Computed values

* YMgIn in P-62m: r2SCAN, for the best-conducting or the mean polarisation energy of the lowest-lying plasmon mode for the most conducting or the mean polarization 12.10 eV
* CdSnF4 in Pc, no. 7: r2SCAN+rVV10 magnetic moment 0.0 μB/atom